First-principles data

formula	case	theory	remark	²⁷Al isotropic hyperfine coupling constant [MHz]	b(²⁷Al) = (A∥ − A_iso)/2 [MHz]
α-Al2O3	Sc dopant on an Al site, charge +1, spin 1/2, about C1 symmetry, nucleus: Al with 6 O at 1.82 to 1.99 Å, 1.86 Å from the atom with the most spin	r²SCAN on HSE06 geometries	the isotropic part lacks core polarization	-19.7	0.49
wurtzite AlN	Zn dopant on an Al site neighboring the N vacancy, charge -1, spin 1/2, about Cs symmetry, nucleus: Al with 3 N at 1.88 to 1.91 Å, with the most spin	PBEsol on HSE06 geometries	the isotropic part lacks core polarization	265	16.3